HfN₂Ti₃ (Amm2) | r2SCAN | bulk modulus: 210 GPa
N₇Zr₈ (C2/m) | PBEsol | bulk modulus: 242 GPa
SiTa₂ (I4/mcm) | r2SCAN | bulk modulus: 229 GPa
double perovskite O₆Sr₂TaY | r2SCAN | bulk modulus: 150 GPa
Ni4Ta2O9 (P-3c1) | r2SCAN+U | bulk modulus: 192 GPa
O₆Sr₃W (P2₁/c) | r2SCAN+rVV10 | bulk modulus: 121 GPa
LaAuO3 (Pbcm) | PBEsol | bulk modulus: 114 GPa
O₃Rb₂Sn₂ (R-3m) | r2SCAN+rVV10 | bulk modulus: 33 GPa